DFT results

Compound; Symmetry; Method; Result
Mg4HfPt5; P4/mmm, No. 123; r2SCAN; "ε2 at 3 eV excluding the intraband (Drude) term 8.5; ε2 at 5 eV excluding the intraband (Drude) term 6.5"
BaSr3Zn4; P4/mmm, No. 123; r2SCAN; "ε2 at 3 eV excluding the intraband (Drude) term 3.6; ε2 at 5 eV excluding the intraband (Drude) term 3.5"
Ba2Au4In2Ga; I4/mmm, No. 139; r2SCAN; "ε2 at 3 eV excluding the intraband (Drude) term 9.2; ε2 at 5 eV excluding the intraband (Drude) term 4.9"
CaPdPtGe2; P4/nmm, No. 129; r2SCAN; "ε2 at 0.5 eV excluding the intraband (Drude) term 42; ε2 at 0.75 eV excluding the intraband (Drude) term 62; ε2 at 1 eV excluding the intraband (Drude) term 43; ε2 at 1.25 eV excluding the intraband (Drude) term 30; ε2 at 1.5 eV excluding the intraband (Drude) term 24; ε2 at 2 eV excluding the intraband (Drude) term 12"